First-principles data

Compound, Space group, System, Theory, Calculated bandgap energy [eV], experiment
orthorhombic AgCsO2, Pmmm, -, SCAN, 0.84, -
tetragonal PbSi5C6, P-4m2, -, TASK, 1.39, -
orthorhombic Rh2W, Immm, -, HISS, 0.00, -
orthorhombic LiCrO2 (lithium chromium oxide), Cmcm, -, HSE06, 4.79, -
WNi4, I4/mmm, on the lattice of WRh4, PBEsol+DMFT, 0.00, -
Sc2PBi, P63/mmc, -, HISS, 0.00, -
SrSnO3, Cmcm, +0.8% uniaxial strain along [100], PBEsol, 2.32, "unstrained SrSnO3 (perovskite, Pnma): optical gap = 4.06 eV"
cubic ordered Lu3Al0.5Ga0.5N, Fm-3m, using the Sc6AlGaN2 cell parameters, LDA, 0.00, -